Simulation summary

GaInAsSb (P3m1) | r2SCAN+D4 | calculated VBM–CBM gap: 0.00 eV